First-principles data

compound	system	theory	remark	result
O at a subsurface interstitial site of the CsCl-structured RuSi(110) surface terminated by both Ru and Si	the most weakly bound atom of an adsorbed layer of 9.6 O atoms/nm² (7 per cell), with the others left on the surface, most stable site up to 2.15 Å deep	rev-vdW-DF2	the layer reconstructs the surface, and other reconstructions may be lower; a whole plane shifted sideways, so it may depend on the slab's size; metastable, as a structure with another adatom moved lies lower	height h of O above the top atoms of the bare surface -0.17 Å; O–Si NN distance 1.66 Å; O–Ru NN distance 2.11 Å; d(O–O) to the nearest other atom of the adlayer 2.43 Å; Bader effective charge of O -1.34 e
interstitially dissolved oxygen just under the stepped (10-15) face of ruthenium	the most weakly bound atom of an adsorbed layer of 4.9 O atoms/nm² (5 per cell), with the others left on the surface, most stable site up to 2.15 Å deep	rev-vdW-DF2	-	height h of O above the top atoms of the bare surface -0.71 Å; O–Ru NN distance 1.98 Å; d(O–O) to the nearest other atom of the adlayer 2.67 Å; Bader effective charge of O -0.90 e
transition state for O diffusion into the stepped Rh(211) surface	the most weakly bound atom of an adsorbed layer of 5.6 O atoms/nm² (4 per cell), with the others left on the surface, between its most stable site on the surface and that up to 2.15 Å deep	rev-vdW-DF2	-	height h of O above the top atoms of the bare surface -2.15 Å; O–Rh NN distance 1.95 Å; d(O–O) to the nearest other atom of the adlayer 3.91 Å; Bader effective charge of O -0.85 e